First-principles data

| Compound | System | Theory | avg. bond length (stretching bonds) [Å] | Cartesian force constant of the bonded pair projected onto the bond axis [eV/Å²] | Relative contribution of the named vibration to the band [%] |
|---|---|---|---|---|---|
| α-cristobalite SiO2(101) with 4.9 single silanols per nm² | band of the Si-O stretch of OH bonded to Si (mixed with the bend of OH bonded to Si; motion of the slab's own bonds; one mode per cell) at the reacting site before the step O-Hf(OMe)3* + H2S → O-Hf(OMe)2(SH)* + MeOH (earlier: Hf(OMe)4 monomer binds at O-H and loses OMe as MeOH), 1.6 nm² cell | r2SCAN+rVV10 | 1.616 | 27.7 | 37 |